OH-terminated wz-CoO(0001), 5.7 bridge-bonded OH per nm², a model for cobalt's native oxide, reaction OH* + AcOH → OAc* + H2O (AcOH = acetic acid), 1.40 nm² supercell by rev-vdW-DF2//r2SCAN+rVV10 (remark: not checked against measurements; this method nearly closes the oxide's gap) -> reaction energy (from the separated reactants to the adsorbed products) -1.06 eV, reaction energy (from the separated reactants to the separated products) -0.86 eV, desorption energy of the gaseous product 0.20 eV
decomposition of surface-bound CO2 to surface-bound CO and oxygen adatom on Rh(211) by rev-vdW-DF2 (remark: not checked against measurements) -> reaction energy (each species adsorbed separately) -0.62 eV